DFT results

- Hf6RuGa2 (P-62m), neutral Hf-on-Ga antisite, 27-atom cell: r2SCAN meta-GGA average outward movement of the atoms coordinating the defect site 0.043 angstrom, max. displacement of host atoms 0.098 angstrom
- LaPd₇As₂ (I4/mmm), (100)-oriented surface, 6.2 Å thick: GGA-PBEsol work function Φ 4.15 eV